Calculated properties

Compound  Functional  Remark  Upper bound on log10(reaction probability per collision) at 100 °C (high-pressure limit)  Upper bound on log10(reaction probability per collision) at 200 °C (high-pressure limit)  Upper bound on log10(reaction probability per collision) at 300 °C (high-pressure limit)  Upper bound on log10(reaction probability per collision) at 400 °C (high-pressure limit)
exchange reaction CuI(g) + Al(CH3)2Cl(g) → CuCl(g) + Al(CH3)2I(g)  collision-limit rate theory on ωB97M-V//ωB97X-D3(BJ)  not checked against measurements; no saddle was found, and the real rate may be far lower; the pair may be trapped as a complex  -7.8  -6.1  -5.1  -4.3
the gas-phase protolysis Sc(CH3O)Br2 + CH3OH → Sc(CH3O)2Br + HBr  collision-limit rate theory on ωB97M-V//ωB97X-D3(BJ)  this method missed its lab check on rates; no saddle was found, and the real rate may be far lower; the pair may be trapped as a complex  -4.6  -3.8  -3.3  -2.9